Simulation summary

Within rev-vdW-DF2, a parallel bilayer of GaS sliding from AbbA BccB to AbbA CaaC stacking (under a vertical pressure of 4 GPa, sites lettered from the bottom, anions in capitals) (remark: not checked against measurements) is found to have an energy of a shear domain wall (Frenkel-Kontorova model) of 1.219 eV/nm, an energy of a tensile domain wall (Frenkel-Kontorova model) of 1.964 eV/nm and a width of a tensile domain wall (Frenkel-Kontorova model) of 3.85 nm.

Within rev-vdW-DF2, a bilayer of H-MoSeTe (Te-Mo-Se from the bottom) on H-MoSeTe (Se-Mo-Te from the bottom) sliding from AbA BcB to AbA CaC stacking (sites lettered from the bottom, anions in capitals) (remark: not checked against measurements; sensitive to the choice of valence shells) is found to have an energy of a shear domain wall (Frenkel-Kontorova model) of 0.869 eV/nm, an energy of a tensile domain wall (Frenkel-Kontorova model) of 1.383 eV/nm and a width of a tensile domain wall (Frenkel-Kontorova model) of 5.92 nm.

a bilayer of BiTeI (Te-Bi-I from the bottom) on BiTeI (I-Bi-Te from the bottom) sliding from AcB CaB to AcB AbC stacking (stacking order: bottom → top, anions: uppercase) was studied in r2SCAN+rVV10 (remark: not checked against measurements), where its energy of a shear domain wall (Frenkel-Kontorova model) equals 0.561 eV/nm, its energy of a tensile domain wall (Frenkel-Kontorova model) equals 0.936 eV/nm and its width of a tensile domain wall (Frenkel-Kontorova model) equals 4.47 nm.